| crystal | space group | functional | E_form [eV per atom] |
|---|---|---|---|
| W3ZrS6Te2 | Imm2 | rVV10 | -0.76 |